Within HSE06 hybrid DFT, ordered ZrNiGe0.75Si0.25 in P-43m, No. 215 is found to have a computed minimum direct energy gap of 0.88 eV and a computed SOC-corrected band gap of 0.87 eV. Bi4In2S9 in P-3c1 was studied in HSE06 hybrid DFT, where its computed minimum direct energy gap equals 1.26 eV and its computed SOC-corrected band gap equals 0.86 eV. KCuCO3 in Cmce was studied in HSE06 hybrid DFT, where its computed minimum direct energy gap equals 4.00 eV. Within DFT (PBEsol), BiAsO4 in P21/m, No. 11 is found to have a computed minimum direct energy gap of 3.53 eV. Within HSE06 hybrid DFT, KBa3InAs2Te2 in P2/m is found to have a computed minimum direct energy gap of 1.56 eV and a computed SOC-corrected band gap of 1.49 eV. CaAlGeN3 in P21, No. 4 was studied in HSE06 hybrid DFT, where its computed minimum direct energy gap equals 4.63 eV. Within r2SCANh, La2ZnO2Te2 in P42/nmc, No. 137 is found to have a computed minimum direct energy gap of 2.87 eV, a computed SOC-corrected band gap of 2.33 eV, a ρ of 6.32 g/cm3 and a decomposition energy ΔE_d (compound minus competing phases) of 27 meV/atom. CrV3O9 in C2/c, No. 15 was studied in HSE06 hybrid DFT, where its computed minimum direct energy gap equals 3.24 eV. Sc3RhS6 in C2/c was studied in r2SCAN+rVV10, where its computed minimum direct energy gap equals 1.62 eV. Fr3SbTe3 in Pnma, No. 62 was studied in HSE06 hybrid DFT, where its computed minimum direct energy gap equals 2.23 eV. Within HSE06 hybrid DFT, CaGe2O5 in P-1, No. 2 is found to have a computed minimum direct energy gap of 4.59 eV and a computed SOC-corrected band gap of 4.56 eV. Within HSE06 hybrid DFT, ordered InSb0.25As0.25P0.5 in I-4, No. 82 is found to have a computed minimum direct energy gap of 0.75 eV and a computed SOC-corrected band gap of 0.65 eV. Within r2SCAN meta-GGA, monoclinic BaCO3 is found to have a computed minimum direct energy gap of 5.13 eV. Within r2SCAN meta-GGA, monoclinic SrC2 is found to have a computed minimum direct energy gap of 2.85 eV. AlSbO4 in P2/c, No. 13 was studied in HSE06 hybrid DFT, where its computed minimum direct energy gap equals 4.18 eV and its computed SOC-corrected band gap equals 4.18 eV. Within r2SCAN meta-GGA, Hg3Zn3Se4S2 in I-42d, No. 122 is found to have a computed minimum direct energy gap of 0.62 eV. Within HSE06 hybrid DFT, Rb3Gd2ScO6 in C2/m, No. 12 is found to have a computed minimum direct energy gap of 4.94 eV and a computed SOC-corrected band gap of 4.87 eV. In experiments on Ga2S3 (Cc), the band gap is 3.2 eV. Ga2S3 in R-3m, No. 166 was studied in HSE06 hybrid DFT, where its computed minimum direct energy gap equals 1.44 eV. LaPaO4 in R-3m, No. 166 was studied in HSE06 hybrid DFT, where its computed minimum direct energy gap equals 5.20 eV. Be2GeSiN4 in Pmn21 was studied in r2SCAN meta-GGA, where its computed minimum direct energy gap equals 4.84 eV. Within HSE06 hybrid DFT, Na2CdSiO4 in Pc, No. 7 is found to have a computed minimum direct energy gap of 4.28 eV. Within r2SCANh, Ag32BiO16N15S8 in P1 is found to have a computed minimum direct energy gap of 1.33 eV and a ρ of 6.50 g/cm3. SrTaOF5 in Pmmn, No. 59 was studied in HSE06 hybrid DFT, where its computed minimum direct energy gap equals 6.16 eV. ordered Cs0.5Rb0.5S2 in I-42d, No. 122 was studied in HSE06 hybrid DFT, where its computed minimum direct energy gap equals 2.88 eV and its computed SOC-corrected band gap equals 2.87 eV. When SnO2 (P42/mnm) is measured, the band gap is 3.6 eV (tetragonal). Within HSE06 hybrid DFT, rutile SnO2 in P42/mnm, No. 136 is found to have a computed minimum direct energy gap of 2.84 eV. Within HSE06 hybrid DFT, NiHfF7 in P2/c is found to have a computed minimum direct energy gap of 3.26 eV and a computed SOC-corrected band gap of 3.21 eV. Within r2SCAN meta-GGA, CaAgSF in Pccm, No. 49 is found to have a computed minimum direct energy gap of 2.38 eV and a computed SOC-corrected band gap of 2.36 eV. Bi10Ge4O23 in P1, No. 1 was studied in HSE06 hybrid DFT, where its computed minimum direct energy gap equals 3.54 eV. Within r2SCAN meta-GGA, Ag12Cu4SbBr15 in Fmm2, No. 42 is found to have a computed minimum direct energy gap of 0.22 eV. Within HSE06 hybrid DFT, Zr4SeS7 in P3m1 is found to have a computed minimum direct energy gap of 1.82 eV and a computed SOC-corrected band gap of 1.66 eV. SrGe4O9 in P321, No. 150 was studied in r2SCAN meta-GGA, where its computed minimum direct energy gap equals 4.05 eV. Within r2SCANh, Ca4SnAs4 in P-421c, No. 114 is found to have a computed minimum direct energy gap of 1.48 eV, a computed SOC-corrected band gap of 1.42 eV, a ρ of 3.83 g/cm3 and a decomposition energy ΔE_d (compound minus competing phases) of 55 meV/atom.